First-principles data

Within r2SCAN, Nb₄N₅/3C-SiC(001) is found to have an interface energy of 0.85 J/m². Within r2SCAN, MgPd/β-Ga₂O₃(001) is found to have an interface energy of -1.48 J/m². Within r2SCAN, Lu/InGaP₂(110) is found to have an interface energy of -3.45 J/m². ZrPt₃/Si(111) was studied in r2SCAN, where its interface energy equals 0.48 J/m². VH₂/β-Ga₂O₃(001) was studied in r2SCAN, where its interface energy equals 1.39 J/m². Within r2SCAN, ScCu₂Ga/GaN(0001̄) is found to have an interface energy of -0.05 J/m². WSi₂/Si(001), with interfacial H was studied in r2SCAN, where its interface energy equals 1.67 J/m². Within r2SCAN, TaV₂/CdS(0001̄) is found to have an interface energy of -0.35 J/m². MoIr/GaAs(001) was studied in r2SCAN, where its interface energy equals 1.49 J/m². Sb/AlSb(110) was studied in r2SCAN, where its interface energy equals 0.49 J/m². Within r2SCAN, Pt₂Sn₃/AlN(0001̄) is found to have an interface energy of 1.69 J/m². Within r2SCAN, LaRu₂/3C-SiC(110) is found to have an interface energy of 0.85 J/m². Mo₃Si/Si(111), with interfacial Hf was studied in r2SCAN, where its interface energy equals 0.81 J/m². HfGe₂/4H-SiC(0001̄) was studied in r2SCAN, where its interface energy equals 1.41 J/m². LaPt₂/AlGaAs₂(001) was studied in r2SCAN, where its interface energy equals 0.01 J/m². Within r2SCAN, PtBi₂/c-BN(001) is found to have an interface energy of 5.35 J/m².